FeSi-type RuSi was studied in HSE06 with spin-orbit coupling where it matters, over all directions, where its electron band mass equals 1.66 m_0.

wurtzite SiC was studied in r²SCAN, without spin-orbit coupling, over all directions, where its electron band mass equals 0.36 m_0. Measurements on SiC (phase not stated) find an electron mass of 0.6 m_e (mean value).

SmZnAsO [P4/nmm] was studied in HSE06 with spin-orbit coupling where it matters, over all directions (remark: without spin-orbit coupling), where its electron band mass equals 0.29 m_0.

tetragonal TiSn2O4 [P42/mbc, no. 135] was studied in r²SCAN+rVV10, without spin-orbit coupling, over all directions, where its electron band mass equals 2.03 m_0.

Within r²SCAN+rVV10, without spin-orbit coupling, over all directions, rhombohedral InGeSe [R-3m, no. 166] is found to have an electron band mass of 0.07 m_0.

Within HSE06 with spin-orbit coupling where it matters, over all directions, orthorhombic Ba2Sc2O5 [Ima2, no. 46] (carriers: electrons) is found to have an electron band mass of 0.76 m_0.

tetragonal Ag2InBS4 [I-4, no. 82] was studied in HSE06 with spin-orbit coupling where it matters, over all directions, where its electron band mass equals 0.23 m_0.

Within r²SCAN+rVV10, without spin-orbit coupling, over all directions, rhombohedral GeAs2S6 [R3, no. 146] is found to have an electron band mass of 0.30 m_0.